The reaction GeCl4(g) → GeCl3* + Cl* (dissociative adsorption) at two top atoms that surface each other across a trough (bare Si and bare Si) on otherwise H-covered Si(110) (1.25 nm² cell) was studied in transition-state theory on HSE06-D3(BJ)//r²SCAN+rVV10 (remark: r2SCAN+rVV10 missed its lab check on barriers), where its log10(k/s⁻¹) from the adsorbed state at 1000 °C equals 12.5.